Computed values

[r2SCAN] CaCu2 in P6/mmm: reflectance (450 nm) = 53 %, reflectance (550 nm) = 57 %, reflectance (633 nm) = 59 %, reflectance (650 nm) = 60 %
[r2SCAN+rVV10] rhombohedral ScY3La4Te8 in R-3m, No. 166: electrons per atom (filled shells, La 5d) = 2.3, electrons per atom (filled shells, La 4f) = 0.2, band centre from the Fermi level (filled shells, La 4f) = -1.90 eV, electrons per atom (filled shells, Y 4d) = 2.2, electrons per atom (filled shells, Sc 3d) = 1.9, band centre from the Fermi level (filled shells, Sc 3d) = -2.56 eV
[HSE06] monoclinic KCl2 in C2/m, No. 12: computed band gap = 3.72 eV
[r2SCAN] tetragonal InCo2Ti2 in P4/mbm, No. 127: nearest neighbours (Ti–Co) = 2.54 Å, nearest neighbours (Co–In) = 2.75 Å
[HSE06] monoclinic C10H12Cl2O4 in P2_1/c, No. 14: computed band gap = 3.52 eV
[r2SCAN+SOC] monoclinic Zn2MoO7Te in P2_1, No. 4: valence spin splitting = 12 meV, conduction spin splitting = 11 meV, conduction spin splitting coefficient α = 0.16 eV Å
[r2SCAN] cubic RhBaCsH6 in F-43m, No. 216: nearest neighbours (Rh–H) = 1.67 Å, nearest neighbours (Ba–H) = 2.99 Å, nearest neighbours (Cs–H) = 2.99 Å
[r2SCAN] Y2ScZnO in P4/mmm: mean Bader charge (Y) = 1.36 e, mean Bader charge (Sc) = 1.19 e, mean Bader charge (Zn) = -2.30 e, mean Bader charge (O) = -1.61 e
[r2SCAN] monoclinic RhFeF in P2/m, No. 10: largest spin moment within a sphere = 3.33 μB
[r2SCAN] NiPtGe2 in Pmc21: states at Fermi level with spin-orbit coupling = 0.27 per eV per atom
[r2SCAN+rVV10] B4O5F2 in C2/m: mean Bader charge (B) = 2.46 e, mean Bader charge (O) = -1.63 e, mean Bader charge (F) = -0.86 e
[r2SCAN] tetragonal Cr3V in P4/mmm, No. 123: formation energy = 0.03 eV per atom
[r2SCAN+U] tetragonal potassium manganese fluoride in I4/mcm, No. 140: quadrupole coupling size (Mn) = 1.88 MHz, highest NQR line (Mn) = 0.565 MHz
[r2SCAN] rhombohedral IrPbLi2O6 in R3, No. 146: mean electron effective mass = 1.50 electron masses
[r2SCAN+U] orthorhombic VCe2RaO5 in Immm, No. 71: mean Bader charge (Ra) = 1.54 e, mean Bader charge (Ce) = 2.01 e, mean Bader charge (V) = 1.54 e, mean Bader charge (O) = -1.42 e
[r2SCAN] monoclinic BiCd4O10B3 in Cm, No. 8: hole mass (along [10−1]) = 2.2 m_e, hole mass (at 21° from the normal to the ab plane) = 5.1 m_e, hole mass (along b) = 6.9 m_e